Calculated properties

compound; case; method; remark; average initial-state Zn 1s binding energy shift of the 6 atoms coordinated by 4 O, relative to the average over all Zn atoms [eV]; average initial-state Zn 1s binding energy shift of the 5 atoms coordinated by 5 O, relative to the average over all Zn atoms [eV]
amorphous phase of In-Ga-Zn-O with 3:2:1 cation stoichiometry; 12 Zn atoms, melt-quench model no. 5, without defects; r2SCAN meta-GGA; "not checked against measurements; a learned potential made the glass"; -0.01; 0.02